Cd2STe (No. 156), +0.75% biaxial strain in the (0001) plane by PET-OMAD-S (machine-learned potential) (remark: without LO-TO splitting) -> highest Γ-point phonon frequency 253 cm^-1